Computed values

Crystal	System	Functional	Remark	Result
elementary step *SiCl2I2 → *SiCl2I + *I on the Ni/Si-terminated (010) facet of NiSi in the cell setting with b < a < c	-	optB88-vdW//rev-vdW-DF2	the same calculation in rev-vdW-DF2 missed its lab check	activation barrier from the adsorbed reactant 0.17 eV; energy of the transition state relative to the gas-phase reactant -0.72 eV
reaction Ru(CH3)Cp(CO)2* → RuCp(CO)2* + CH3* on Ru(0001) precovered with 1.9 (Cp) per nm²	slab cell with a surface area of 1.59 nm²	rev-vdW-DF2	this method missed its lab check on clean surfaces' barriers	activation barrier from the adsorbed reactant 0.63 eV; energy of the transition state relative to the gas-phase reactant -2.23 eV
CH3OH* → CH3* + OH* step on acac-precovered Rh(111) (1.3 acac nm⁻²)	1.57 nm² cell, acac: acetylacetonate	rev-vdW-DF2	this method missed its lab check on clean surfaces' barriers	activation barrier from the adsorbed reactant 1.93 eV; reverse activation barrier from the separately adsorbed products 2.04 eV; energy of the transition state relative to the gas-phase reactant 1.10 eV
CH3CH(CH3)OH* dissociation to CH3C(CH3)OH* + H* on CH2CHCHCH2/Mo(110) with 1.8 CH2CHCHCH2 species/nm²	slab cell with a surface area of 1.12 nm²	rev-vdW-DF2	this method missed its lab check on clean surfaces' barriers; the layer has a lower arrangement that the search missed	activation barrier from the adsorbed reactant 0.94 eV; energy of the transition state less that on the clean surface, both relative to the gas 0.28 eV
the reaction CCH2CHCCCHCHC* → CCHCHCCCHCHC* + H* on Ir(100)	-	rev-vdW-DF2	this method missed its lab check	activation barrier from the adsorbed reactant 0.79 eV
Ni(CH2CHCH2)2* dissociation to Ni(CH2CHCH2)* + CH2CHCH2* on NiAl(100)-Al	-	rev-vdW-DF2	this method missed its lab check; the top lies below the separated reactants or products	activation barrier from the adsorbed reactant -0.02 eV; energy of the transition state relative to the gas-phase reactant -3.72 eV